Calculated properties

Calculations on perovskite-type BaTiO$_{3}$ in which gallium replaces 1 of the titanium atoms and fluorine replaces 1 of the oxygen atoms in 8 formula units (single-domain Cm phase, lowest-energy configuration sampled, clamped at its stress-free lattice, 0 K, pseudocubic axes ordered a ≤ b ≤ c) with LDA (remark: the same calculation in r2SCAN+rVV10 missed its lab check; a very soft mode makes the permittivity uncertain along one axis; functionals disagree over twofold along one direction; the cell is polar, so this may be a frozen ferroelectric's response) yield an average total (electronic + ionic) dielectric constant of 302, an ε$_{a}$(0) of 435, a static relative permittivity along the b axis of 435 and a static relative permittivity along the c axis of 36.0. With r²SCAN+rVV10, we obtain for one Mn atom on free-standing monolayer h-BN with a single B vacancy (where it lands, in a periodic sheet of 71 atoms) a highest occupied level relative to vacuum on the atom side of -4.24 eV and an absolute LUMO level on the vacuum scale, atom side of -3.62 eV.